compound, symmetry, functional, computed energy gap [eV]
LaPd2SiH, Cmcm, HSE06, 0.0
hexagonal Ni2Co3Y, P6/mmm, HSE06, 0.0
orthorhombic Sc6SbSe4, Cmcm, HSE06, 0.0
ScAu6In, C2/m, HSE06, 0.0
rhombohedral GaAg12Mg7, R3m, r²SCAN, 0.0
trigonal Ga2Zn2MgY, P-3m1, r²SCAN, 0.0
rhombohedral LaAg2NaCl6, R-3, HSE06, 4.8
BiFeO3, Pm, HSE06, 3.1
LiBH2, Cm, HSE06, 3.4
trigonal Nb3TeBr4Cl3, P3m1, HSE06, 1.6
trigonal NbTi2Sr3O9, P-3m1, r2SCAN+U, 0.0
orthorhombic ordered Rb0.5K0.5Fe2S3, Amm2, HSE06, 2.5
cubic Fe3MnS4, P-43m, r²SCAN, 0.5
rhombohedral Ce3CmZr4O14, R-3m, HSE06, 3.1
tetragonal Cu4PtPd3, P4/mmm, r²SCAN, 0.0
orthorhombic InCd2Au2CuY3, Amm2, r²SCAN, 0.0
rhombohedral CrCu3Te3S, R3m, HSE06, 0.0
hexagonal Ba5P3O12Cl, P63/m, HSE06, 6.8
orthorhombic MgGe2Te3, Immm, HSE06, 0.5
monoclinic CsAgSe2O8, C2/m, HSE06, 2.1
orthorhombic CrAgGeSe3, Cmcm, r²SCAN, 0.8
tetragonal GaCu2BaS4, I-42m, HSE06, 0.0
Ba2Cu5F14, C2/c, HSE06, 4.4
triclinic C17H15NO2S, P-1, r2SCAN+rVV10, 2.9
tetragonal AgPd4Mg5, P4/mmm, r²SCAN, 0.0
Sr3TiTa2O9, C2/m, HSE06, 0.0
monoclinic InSe2H, Cc, HSE06, 1.6
monoclinic ordered MnBr1.5Cl0.5, C2/m, HSE06, 4.1
BiGaIr2S6, P21/m, HSE06, 1.6
monoclinic Na2FeCO7P, P21/m, HSE06, 3.6
tetragonal ordered Hf2.5Zr0.5Zn2, P4/mmm, r²SCAN, 0.0
Ni2IrZn, Cmmm, r²SCAN, 0.0